Calculated properties

* GaTiV2O6 (R3, no. 146): r2SCAN+U average atomic basin volume of gallium from Bader analysis 7.2 Å^3, average atomic basin volume of titanium from Bader analysis 7.2 Å^3, average atomic basin volume of vanadium from Bader analysis 8.5 Å^3, average atomic basin volume of oxygen from Bader analysis 11.8 Å^3
* BaAu2InBi (I-4m2): r2SCAN+rVV10 (remark: metallic, and in good metals electrons carry most of the heat) Pugh's ductility index (B/G) 3.57, longitudinal acoustic velocity 2.88 km s⁻¹, speed of sound (transverse waves) 1.30 km s⁻¹, Debye velocity 1.47 km s⁻¹, θ_D 145 K, glass limit of κ_lat 0.34 W m⁻¹ K⁻¹
* W3Al (Cmmm, no. 65): r2SCAN plasma energy 5.36 eV, root-mean-square Fermi velocity 6.56 ×10⁵ m/s, resistivity–mean free path product (ρλ) 11.8 ×10⁻¹⁶ Ω m², ħω_p,min 4.50 eV, maximum plasma frequency 5.95 eV, ρλ product along the best axis 10.0 ×10⁻¹⁶ Ω m²
* ZrTa5C6 (C2/m, no. 12): r2SCAN average atomic basin volume of zirconium from Bader analysis 10.6 Å^3, average atomic basin volume of tantalum from Bader analysis 10.9 Å^3, average atomic basin volume of carbon from Bader analysis 11.9 Å^3
* K3BiHg2O6 (C2/m, no. 12): r2SCAN shifted to the HSE06 gap calculated onset–gap separation (E_onset − E_gap) 0.35 eV, threshold energy for direct absorption of 10 per micrometer 3.88 eV, α_dir(589 nm) 0.00 per μm, ideal solar cell efficiency for a 0.5 μm thick absorber with direct absorption only 6.6 %
* RhCu4Zn (C2/m): r2SCAN perceptual lightness L* 84, a* (CIELAB colour) -1, b* coordinate in CIELAB colour space 3, C* (CIELAB color) 3
* Ag3HfTe4 (P-43m, no. 215): r2SCAN+rVV10 plasma energy 2.18 eV, root-mean-square Fermi velocity 2.40 ×10⁵ m/s, resistivity–mean free path product (ρλ) 26.4 ×10⁻¹⁶ Ω m²
* Ca2IrCu (Amm2, no. 38): r2SCAN Re ε_r at 633 nm wavelength -2.4, ε″(633 nm) 17